Computed values

At the PBEsol with a finer k-mesh on r2SCAN+rVV10 geometries level, a shorted capacitor of tetragonal (P4mm) BaTiO3 (001) between Ni-ended NiAl(001) electrodes (17 cation planes thick, ending in TiO2, CsCl-type NiAl strained to fit the film, abrupt single-domain model) (remark: the same calculation in HSE06 missed its lab check; carriers spilled into the film in r2SCAN+rVV10, so barriers and fields reflect a pinned band edge, not the interface) shows an electron barrier (interface that the polarization points away from) of 0.11 eV, an electron barrier (interface that the polarization points toward) of -0.22 eV, a hole barrier (interface that the polarization points away from) of 1.70 eV and a hole barrier (interface that the polarization points toward) of 2.03 eV.
According to PBEsol with a finer k-mesh on r2SCAN+rVV10 geometries, a shorted capacitor of tetragonal (P4mm) BaTiO3 (001) between Pt(001) electrodes (17 cation planes thick, ending in BaO, at -3% biaxial strain, fcc Pt strained to fit the film, single domain) (remark: the same calculation in HSE06 missed its lab check; an interface reacted) has an electron barrier (interface that the polarization points away from) of 0.35 eV, an electron barrier (interface that the polarization points toward) of 0.68 eV, a hole barrier (interface that the polarization points away from) of 1.54 eV and a hole barrier (interface that the polarization points toward) of 1.21 eV.
At the spin-polarized r2SCAN+rVV10 on geometries relaxed without spin level, a shorted capacitor of tetragonal (P4mm) PbTiO3 (001) between RuO2-ended SrRuO3(001) electrodes (17 cation planes thick, ending in PbO, at -2% biaxial strain, cubic perovskite SrRuO3 strained to fit the film, abrupt single-domain model) (remark: the same calculation in HSE06 missed its lab check; sensitive to spin; carriers spilled into the film in r2SCAN+rVV10, so barriers and fields reflect a pinned band edge, not the interface) shows an electron barrier (interface that the polarization points away from) of 1.41 eV, an electron barrier (interface that the polarization points toward) of -0.26 eV, a hole barrier (interface that the polarization points away from) of 0.64 eV and a hole barrier (interface that the polarization points toward) of 2.31 eV.
At the r2SCAN+rVV10 level, FE Hf0.5Zr0.5O2(001) (Pca2_1) between Si-terminated MoSi2(001) plates with no voltage across them (8 cation planes thick, ordered alloy, tetragonal MoSi2 strained to fit the film, abrupt single-domain model, polarization counted from cubic fluorite) (remark: the same calculation in HSE06 missed its lab check) shows an electron barrier (interface that the polarization points away from) of 1.54 eV, an electron barrier (interface that the polarization points toward) of 2.22 eV, a hole barrier (interface that the polarization points away from) of 3.09 eV and a hole barrier (interface that the polarization points toward) of 2.41 eV.
According to HSE06 band edges on the r2SCAN+rVV10 line-up, a P4mm BaTiO3(001) ferroelectric capacitor with RuO2-terminated SrRuO3(001) top and bottom electrodes in short circuit (film: 17 cation layers, termination: BaO, biaxial strain: -2%, electrodes: SrRuO3 (cubic perovskite) strained to the film, model: abrupt single-domain) (remark: this method missed its lab check; sensitive to spin; carriers spilled into the film in r2SCAN+rVV10, so barriers and fields reflect a pinned band edge, not the interface) has an electron barrier (interface that the polarization points away from) of 1.71 eV, an electron barrier (interface that the polarization points toward) of 0.40 eV, a hole barrier (interface that the polarization points away from) of 1.67 eV and a hole barrier (interface that the polarization points toward) of 2.98 eV.
According to PBEsol with a finer k-mesh on r2SCAN+rVV10 geometries, a shorted capacitor of polar (Pca21) ZrO2 (001) between Ag(111) electrodes (8 cation planes thick, fcc Ag strained to fit the film, abrupt single-domain model, polarization counted from cubic fluorite) (remark: the same calculation in HSE06 missed its lab check; the electrode is strained by up to 5.3%) has an electron barrier (interface that the polarization points away from) of 1.84 eV, an electron barrier (interface that the polarization points toward) of 1.68 eV, a hole barrier (interface that the polarization points away from) of 2.07 eV and a hole barrier (interface that the polarization points toward) of 2.23 eV.
At the PBEsol with a finer k-mesh on r2SCAN+rVV10 geometries level, a shorted capacitor of polar (Pca21) ZrO2 (001) between Ti-ended TiN(111) electrodes (6 cation planes thick, rock-salt TiN strained to fit the film, abrupt single-domain model, polarization counted from cubic fluorite) (remark: the same calculation in HSE06 missed its lab check; the film is so thin that its interfaces distort its middle) shows an electron barrier (interface that the polarization points away from) of 0.53 eV, an electron barrier (interface that the polarization points toward) of 0.30 eV, a hole barrier (interface that the polarization points away from) of 3.25 eV and a hole barrier (interface that the polarization points toward) of 3.48 eV.
According to HSE06 band edges on the r2SCAN+rVV10 line-up, a P4mm KNbO3(001) ferroelectric capacitor with VO2-terminated SrVO3(001) top and bottom electrodes in short circuit (17-cation-layer film, KO termination, SrVO3 (cubic perovskite) strained to the film lattice, abrupt monodomain model) (remark: this method missed its lab check; sensitive to the k-mesh; sensitive to spin; carriers spilled into the film in r2SCAN+rVV10, so barriers and fields reflect a pinned band edge, not the interface) has an electron barrier (interface that the polarization points away from) of 0.28 eV, an electron barrier (interface that the polarization points toward) of 0.06 eV, a hole barrier (interface that the polarization points away from) of 2.63 eV and a hole barrier (interface that the polarization points toward) of 2.85 eV.